Simulation summary

Au1 In2 Sn2 in C2/c by DFT (PBE) -> volume 26.0 Å³ per atom